Calculated properties

A two-dimensional (2D) nanosheet of Pt₃S₅Se was studied in hybrid DFT (HSE06) (remark: doubtful: it includes the strain energy of another functional's geometry), where its mixing energy relative to isostructural PtSe₂ and PtS₂ sheets equals 4.526 meV/atom.